First-principles data

| Formula | Space group | Case | Theory | Remark | Result |
|---|---|---|---|---|---|
| Cd2FeHgTe4 | Pmm2 | +2.25% uniaxial strain along [010], other dimensions held | PBEsol | - | highest spin moment of any atom 3.105 μB; strain energy per atom 3.354 meV per atom; uniaxial stress (tension positive) 1.472 GPa |
| cubic perovskite TlCaF₃ | - | - | MS1 | - | onset energy of strong light absorption (abs. coeff. 10/μm) 4.995 eV; R(589 nm) 7.232 %; refractive index at 589 nm 1.736; extinction coefficient at 589 nm 0.000; refractive index at 193 nm 1.986; extinction coefficient at 193 nm 0.900 |
| YTiPt₆ | P4/mmm, No. 123 | - | MGGAC | - | DOS within ~0.2 eV of E_F 0.424 states/eV per atom |
| Ti₄CoAg₃ | P4/mmm, No. 123 | - | PBEsol | doubtful: it relaxed to a cell whose proportions differ from the given one's by over 8% | calculated bandgap 0.00 eV |
| InVO₄ | I4₁/a, No. 88 | - | r2SCAN | - | CBM effective mass 1.15 mₑ |
| Ti2ZnN | P63/mmc | +1% biaxial strain in the (0001) plane | r2SCAN | - | out-of-plane strain ε_⊥ for the (0001) orientation -0.553 % |
| CaMnCl₆ | R-3, No. 148 | - | PBEsol | - | reciprocal of the direction-averaged inverse hole effective mass 2.876 mₑ; Voigt–Reuss–Hill shear modulus 13.30 GPa; E_VRH 33.99 GPa; elastic constant C11 40.83 GPa; elastic constant C12 11.13 GPa; elastic constant C13 20.07 GPa |
| Ge₅SnSTeSe₄ | Cm, No. 8 | - | PBEsol | doubtful: the gap is so narrow that the bands may be crossed or inverted | calculated minimum direct band gap 0.151 eV |